Simulation summary

| crystal | system | theory | remark | result |
|---|---|---|---|---|
| the aqueous cleavage of the Si-Ge bond of Si(OH)F2-GeH3 (a cluster model of SiGe) by HF | 3 further explicit waters, etchant at 1 mol/L, associative path | ωB97M-V/SMD//B3LYP-D4 | this method missed its lab check; ωB97M-V's barriers for Ge and SiGe are far above those from measured etch rates | largest free energy barrier at 25 °C measured from the reactants or any preceding minimum 72.4 kJ mol⁻¹; log10 of the Eyring rate constant per bond (s⁻¹) at 25 °C and 1 M etchant 0.1; log k2 (Eyring, per bond, k2 in M⁻¹ s⁻¹, 25 °C, infinite dilution) 0.1 |
| acid hydrolysis of the Si–O bond in the SiO2 cluster model Si(OSiH3)(OH)2-OH by aqueous H3O⁺ | 3 further explicit waters, etchant at 1 mol/L, associative path | ωB97M-V/SMD//B3LYP-D4 | this method missed its lab check; probably too high, as the hydronium must stay beside the bond | largest free energy barrier at 25 °C measured from the reactants or any preceding minimum 71.4 kJ mol⁻¹; log10 of the Eyring rate constant per bond (s⁻¹) at 25 °C and 1 M etchant 0.3; log k2 (Eyring, per bond, k2 in M⁻¹ s⁻¹, 25 °C, infinite dilution) 0.3 |
| the aqueous oxidation of the Ge-Si bond of GeH2F-SiH3 (a cluster model of SiGe) by H2O2 | 3 further explicit waters, etchant at 1 mol/L, an alternative to the lowest path found, multistep oxidation | r²SCAN-D4/SMD//B3LYP-D4 | this method missed its lab check; ωB97M-V's barriers for Ge and SiGe are far above those from measured etch rates | largest free energy barrier at 25 °C measured from the reactants or any preceding minimum 91.9 kJ mol⁻¹ |
| aqueous-phase F⁻ attack that cleaves the Si–N bond of the SiN_x model cluster Si(NH2)3-NH2 | 2 further explicit waters, etchant at 1 mol/L, associative path | r²SCAN-D4/SMD//B3LYP-D4 | this method missed its lab check; ωB97M-V's Si-N barriers are far below those from measured etch rates | largest free energy barrier at 25 °C measured from the reactants or any preceding minimum 61.7 kJ mol⁻¹; log10 of the Eyring rate constant per bond (s⁻¹) at 25 °C and 1 M etchant 2.0 |
| acid hydrolysis of the Ge–O bond in the GeO cluster model Ge(OH)-OGeOH by aqueous H3O⁺ | 3 further explicit waters, etchant at 1 mol/L, a second alternative to the lowest path found, associative path | ωB97M-V/C-PCM//B3LYP-D4 | this method missed its lab check | largest free energy barrier at 25 °C measured from the reactants or any preceding minimum 33.9 kJ mol⁻¹ |
| reaction of HF with Zr(OH)3–OZr(OH)3 (model compound for ZrO2) that cleaves the Zr–O linkage in aqueous solution | 1 further explicit water, etchant at 1 mol/L, a path on which the metal first binds the new group | ωB97M-V/SMD//B3LYP-D4 | this method missed its lab check; rough, as its top isn't a saddle; the metal has fewer neighbors than in many solids, so may react far more easily than its film; the metal may hold too few waters; ωB97M-V's barriers on metals are below measured ones; forms with a further bridge, which can be much lower, were left out | largest free energy barrier at 25 °C measured from the reactants or any preceding minimum 56.5 kJ mol⁻¹; log10 of the Eyring rate constant per bond (s⁻¹) at 25 °C and 1 M etchant 2.9 |
| aqueous H2O2/NH3 oxidation of the edge SiH2-Si bond on an H-terminated Si10 cage representing Si(100) | 3 further explicit waters, etchant at 1 mol/L, its parts already together, multistep oxidation | ωB97M-V/SMD//B3LYP-D4 | this method missed its lab check | largest free energy barrier at 25 °C measured from the reactants or any preceding minimum 82.9 kJ mol⁻¹; common logarithm of the transition-state theory (TST) rate per bond per second with 1 molar pre-associated etchant at 25 °C -1.7 |
| aqueous oxidation of the Si-H bond of Si(OSiH3)2(SiH3)-H (a cluster model of silicon's native oxide) by peracetic acid with HF | 3 further explicit waters, etchant at 1 mol/L, its parts already together, multistep oxidation | ωB97M-V/C-PCM//B3LYP-D4 | this method missed its lab check | largest free energy barrier at 25 °C measured from the reactants or any preceding minimum 112.6 kJ mol⁻¹; common logarithm of the transition-state theory (TST) rate per bond per second with 1 molar pre-associated etchant at 25 °C -6.9 |
| water attack on cluster-modeled SiO2 (Si(OH)2F-OSi(OH)3) with Si-O bond rupture in aqueous solution | 6 further explicit waters, in pure water, associative path | ωB97M-V/SMD//B3LYP-D4 | this method missed its lab check | largest free energy barrier at 25 °C measured from the reactants or any preceding minimum 42.1 kJ mol⁻¹; log10 of the per-bond transition state theory rate in s⁻¹ at 25 °C in pure H2O 5.4 |
| water attack on cluster-modeled GeO2 (Ge(OH)3-OGe(OH)3) with Ge-O bond rupture in aqueous solution | 2 further explicit waters, in pure water, associative path | r²SCAN-D4/SMD//B3LYP-D4 | this method missed its lab check | largest free energy barrier at 25 °C measured from the reactants or any preceding minimum 44.4 kJ mol⁻¹; log10 of the per-bond transition state theory rate in s⁻¹ at 25 °C in pure H2O 5.0 |
| Ge(GeH3)3-GeH3 + HF + H3O⁺ in water, Ge-Ge bond cleavage (cluster model of germanium) | 3 further explicit waters, etchant at 1 mol/L, its parts already together, dissociative path | r²SCAN-D4/SMD//B3LYP-D4 | this method missed its lab check; ωB97M-V's barriers for Ge and SiGe are far above those from measured etch rates | largest free energy barrier at 25 °C measured from the reactants or any preceding minimum 163.6 kJ mol⁻¹; common logarithm of the transition-state theory (TST) rate per bond per second with 1 molar pre-associated etchant at 25 °C -15.9 |
| aqueous SiF3-NHCH3 + HF2⁻ reaction (Si–N cleavage, SiCN cluster model) | 3 further explicit waters, etchant at 1 mol/L, an alternative to the lowest path found, associative path | r²SCAN-D4/SMD//B3LYP-D4 | this method missed its lab check; ωB97M-V's Si-N barriers are far below those from measured etch rates | largest free energy barrier at 25 °C measured from the reactants or any preceding minimum 57.2 kJ mol⁻¹ |
| breaking by water, helped by NH3, of the Si-Si bond of an edge SiH(OH)-Si on a ten-atom silicon cage capped with H (a (100)-face cluster model of silicon), in aqueous solution | 3 further explicit waters, etchant at 1 mol/L, an alternative to the lowest path found, associative path | LC-ωPBE-D3(BJ)/SMD//B3LYP-D4 | this method missed its lab check; the vibrations don't confirm a saddle | largest free energy barrier at 25 °C measured from the reactants or any preceding minimum 56.0 kJ mol⁻¹ |
| Si-C scission of SiF3-CH2NH2 by OH⁻ in water, modelling a low-k film before or after plasma exposure | 3 further explicit waters, etchant at 1 mol/L, an alternative to the lowest path found, associative path | r²SCAN-D4/SMD//B3LYP-D4 | this method missed its lab check | largest free energy barrier at 25 °C measured from the reactants or any preceding minimum 123.4 kJ mol⁻¹ |
| antimony-doped silicon cluster model SiH2(OH)–SbH2 undergoing Si–Sb bond cleavage by NH2O⁻ (aq) | 3 further explicit waters, etchant at 1 mol/L, associative path | PBE0-D3(BJ)/SMD//B3LYP-D4 | this method missed its lab check | largest free energy barrier at 25 °C measured from the reactants or any preceding minimum 37.2 kJ mol⁻¹; log10 of the Eyring rate constant per bond (s⁻¹) at 25 °C and 1 M etchant 6.3 |
| the aqueous cleavage of the Si-N bond of Si(OSi(OH)3)(OH)2-NHSiH3 (a cluster model of nitride with silica on it) by HO2⁻ (keeping its O-O bond) | 3 further explicit waters, etchant at 1 mol/L, an alternative to the lowest path found, associative path | r²SCAN-D4/SMD//B3LYP-D4 | this method missed its lab check; ωB97M-V's Si-N barriers are far below those from measured etch rates | largest free energy barrier at 25 °C measured from the reactants or any preceding minimum 46.4 kJ mol⁻¹ |
| aqueous oxidation of the Si-Si bond of SiH-Si at a corner of a ten-atom cage cut from silicon and capped with H, as on a (111) face (a cluster model of silicon) by H2SO5 | 3 further explicit waters, etchant at 1 mol/L, its parts already together, one-step oxidation | LC-ωPBE-D3(BJ)/SMD//B3LYP-D4 | this method missed its lab check | largest free energy barrier at 25 °C measured from the reactants or any preceding minimum 159.9 kJ mol⁻¹; common logarithm of the transition-state theory (TST) rate per bond per second with 1 molar pre-associated etchant at 25 °C -15.2 |
| Si-C scission of SiF3-CH2F by HF2⁻ in water, modelling a low-k film before or after plasma exposure | 3 further explicit waters, etchant at 1 mol/L, associative path | DLPNO-CCSD(T)/CBS//B3LYP-D4 plus ωB97M-V/SMD solvation | this method missed its lab check | largest free energy barrier at 25 °C measured from the reactants or any preceding minimum 105.1 kJ mol⁻¹; log10 of the Eyring rate constant per bond (s⁻¹) at 25 °C and 1 M etchant -5.6 |
| the aqueous cleavage of the Si-N bond of Si(OH)3-NHSiH3 (a cluster model of silicon nitride) by acid hydrolysis with H3O⁺ | 2 further explicit waters, etchant at 1 mol/L, associative path | LC-ωPBE-D3(BJ)/SMD//B3LYP-D4 | this method missed its lab check; ωB97M-V's Si-N barriers are far below those from measured etch rates | largest free energy barrier at 25 °C measured from the reactants or any preceding minimum 38.0 kJ mol⁻¹; log10 of the Eyring rate constant per bond (s⁻¹) at 25 °C and 1 M etchant 6.1 |
| aqueous oxidation of the Si-Si bond of SiH(OH)-SiH2 in the ring SiH(OH)(SiH2)3 (a cluster model of amorphous silicon) by H2O2 | 3 further explicit waters, etchant at 1 mol/L, an alternative to the lowest path found, one-step oxidation | ωB97M-V/SMD//B3LYP-D4 | this method missed its lab check | largest free energy barrier at 25 °C measured from the reactants or any preceding minimum 81.2 kJ mol⁻¹ |
| cleavage of the Si–Ge bond by aqueous F⁻ in the Si(GeH3)(OH)2-GeH3 cluster model of SiGe | 6 further explicit waters, etchant at 1 mol/L, associative path | LC-ωPBE-D3(BJ)/SMD//B3LYP-D4 | this method missed its lab check; ωB97M-V's barriers for Ge and SiGe are far above those from measured etch rates | largest free energy barrier at 25 °C measured from the reactants or any preceding minimum 46.1 kJ mol⁻¹; log10 of the Eyring rate constant per bond (s⁻¹) at 25 °C and 1 M etchant 4.7 |
| the aqueous cleavage of the Sn-N bond of SnF3-NHSn(OH)3 (a cluster model of the oxidised surface of a nitride of Sn) by H3PO4 | 3 further explicit waters, etchant at 1 mol/L, a path on which the metal first binds the new group | ωB97M-V/SMD//B3LYP-D4 | this method missed its lab check; the metal has fewer neighbors than in many solids, so may react far more easily than its film; the metal may hold too few waters; ωB97M-V's barriers on metals are below measured ones; forms with a further bridge, which can be much lower, were left out | largest free energy barrier at 25 °C measured from the reactants or any preceding minimum 87.4 kJ mol⁻¹; log10 of the Eyring rate constant per bond (s⁻¹) at 25 °C and 1 M etchant -2.5 |
| reaction of H3PO4 with ZrF3–OZr(OH)3 (model compound for ZrO2) that cleaves the Zr–O linkage in aqueous solution | 3 further explicit waters, etchant at 1 mol/L, a path on which the metal first binds the new group | LC-ωPBE-D3(BJ)/SMD//B3LYP-D4 | this method missed its lab check; the metal has fewer neighbors than in many solids, so may react far more easily than its film; the metal may hold too few waters; ωB97M-V's barriers on metals are below measured ones; forms with a further bridge, which can be much lower, were left out | largest free energy barrier at 25 °C measured from the reactants or any preceding minimum 47.6 kJ mol⁻¹; log10 of the Eyring rate constant per bond (s⁻¹) at 25 °C and 1 M etchant 4.5 |
| the aqueous cleavage of the Si-C bond of SiF3-CH2Si(OH)3 (a cluster model of SiC or SiCO) by water | 3 further explicit waters, in pure water, associative path | r²SCAN-D4/SMD//B3LYP-D4 | this method missed its lab check | largest free energy barrier at 25 °C measured from the reactants or any preceding minimum 134.3 kJ mol⁻¹; log10 of the per-bond transition state theory rate in s⁻¹ at 25 °C in pure H2O -10.7 |
| NH3-assisted hydrolysis of the Si-H bond in SiH(GeH3)2-H, a SiGe cluster model, in water | 3 further explicit waters, etchant at 1 mol/L, associative path | r²SCAN-D4/SMD//B3LYP-D4 | this method missed its lab check; rough, as its top isn't a saddle | largest free energy barrier at 25 °C measured from the reactants or any preceding minimum 93.4 kJ mol⁻¹; log10 of the Eyring rate constant per bond (s⁻¹) at 25 °C and 1 M etchant -3.6 |
| the aqueous cleavage of the Si-N bond of SiF3-N(SiH3)2 (a cluster model of silicon nitride) by water (helped by F⁻) | 3 further explicit waters, etchant at 1 mol/L, associative path | LC-ωPBE-D3(BJ)/SMD//B3LYP-D4 | this method missed its lab check; another of the molecules may react from a side branch more easily; ωB97M-V's Si-N barriers are far below those from measured etch rates | largest free energy barrier at 25 °C measured from the reactants or any preceding minimum 62.6 kJ mol⁻¹; log10 of the Eyring rate constant per bond (s⁻¹) at 25 °C and 1 M etchant 1.8 |
| aqueous Ge(SiH3)3-SiH3 + NH2O⁻ reaction (Ge–Si cleavage, SiGe cluster model) | 3 further explicit waters, etchant at 1 mol/L, direct path with no adduct | LC-ωPBE-D3(BJ)/SMD//B3LYP-D4 | this method missed its lab check; rough, as its top isn't a saddle; ωB97M-V's barriers for Ge and SiGe are far above those from measured etch rates | largest free energy barrier at 25 °C measured from the reactants or any preceding minimum 161.4 kJ mol⁻¹; log10 of the Eyring rate constant per bond (s⁻¹) at 25 °C and 1 M etchant -15.5 |
| wet-etch cleavage of the B–N linkage in B(NH2)2–NHB(NH2)2 by HF in aqueous solution, a cluster model for boron nitride | 3 further explicit waters, etchant at 1 mol/L, associative path | ωB97M-V/C-PCM//B3LYP-D4 | this method missed its lab check; probably overstates the barrier, as another protonated group would leave first | largest free energy barrier at 25 °C measured from the reactants or any preceding minimum 50.2 kJ mol⁻¹; log10 of the Eyring rate constant per bond (s⁻¹) at 25 °C and 1 M etchant 4.0 |
| oxidation of SiH3-H at the Si-H bond by aqueous H2O2 in the presence of NH3 | 3 further explicit waters, etchant at 1 mol/L, its parts already together, multistep oxidation | ωB97M-V/SMD//B3LYP-D4 | this method missed its lab check | largest free energy barrier at 25 °C measured from the reactants or any preceding minimum 112.0 kJ mol⁻¹; common logarithm of the transition-state theory (TST) rate per bond per second with 1 molar pre-associated etchant at 25 °C -6.8 |
| aqueous cleavage of the Si-N bond of Si(OSi(OH)3)(OH)2-NHSiH3 (a cluster model of nitride with silica on it) by HF with H3PO4 | 3 further explicit waters, etchant at 1 mol/L, its parts already together, associative path | ωB97M-V/SMD//B3LYP-D4 | this method missed its lab check; ωB97M-V's Si-N barriers are far below those from measured etch rates | largest free energy barrier at 25 °C measured from the reactants or any preceding minimum 24.0 kJ mol⁻¹; common logarithm of the transition-state theory (TST) rate per bond per second with 1 molar pre-associated etchant at 25 °C 8.6 |
| aqueous-phase oxidation of the Si-Si bond of SiH3-SiH3 (Si cluster model) by HO2⁻ | 4 further explicit waters, etchant at 1 mol/L, an alternative to the lowest path found, multistep oxidation | r²SCAN-D4/SMD//B3LYP-D4 | this method missed its lab check | largest free energy barrier at 25 °C measured from the reactants or any preceding minimum 30.9 kJ mol⁻¹ |
| aqueous cleavage of the Zn-O bond of Zn(OH)(H2O)2-OZn(OH)(H2O)2 (a cluster model of an oxide of In, Ga, Zn or Sn, such as IGZO or ITO) by HF2⁻ with NH4⁺ | 3 further explicit waters, etchant at 1 mol/L, its parts already together, an alternative to the lowest path found, a path on which the metal first binds the new group | LC-ωPBE-D3(BJ)/SMD//B3LYP-D4 | this method missed its lab check; the metal has fewer neighbors than in many solids, so may react far more easily than its film; the metal may hold too few waters; ωB97M-V's barriers on metals are below measured ones; forms with a further bridge, which can be much lower, were left out | largest free energy barrier at 25 °C measured from the reactants or any preceding minimum 72.0 kJ mol⁻¹ |